Simulation summary

MACE-MPA-0 (machine-learned potential) run on B2 HfRu (Pm-3m), biaxial ε∥ = -2%, (110) plane finished: lowest zone-center optical phonon frequency (negative if imaginary) = 143.3 cm^-1
rigid-ion Morse (force field) run on Ba2SnTiO6 (P4/mmm), biaxial ε∥ = +1.5%, (001) plane finished: lowest zone-center optical phonon frequency (negative if imaginary) = 101.8 cm^-1
EAM (force field) run on Fe7Co4Ni3 (Pm) finished: lowest zone-center optical phonon frequency (negative if imaginary) = 107.6 cm^-1
DFT-PBEsol run on CdGeO3 (R-3c), (0001)-plane biaxial strain: +2%, cell clamped out of plane finished: lowest zone-center optical phonon frequency (negative if imaginary) = 43.06 cm^-1
DFT (LDA) run on fluorite-type CoSi2 (Fm-3m), +1.6% biaxial strain in the (110) plane, other dimensions held finished: lowest zone-center optical phonon frequency (negative if imaginary) = 318.7 cm^-1
PET-OMat-S+D3(BJ) (machine-learned potential) run on CuGaW2O8 (P2) finished: lowest zone-center optical phonon frequency (negative if imaginary) = 111.9 cm^-1
CHGNet 0.3.0 (machine-learned potential) run on auricupride (AuCu3), uniaxial strain ∥ [001]: +2% finished: lowest zone-center optical phonon frequency (negative if imaginary) = 85.41 cm^-1
PET-OMat-S (machine-learned potential) run on CuAu-I-type GaSb0.5As0.5, biaxial ε∥ = +1.6%, (100) plane finished: lowest zone-center optical phonon frequency (negative if imaginary) = 65.94 cm^-1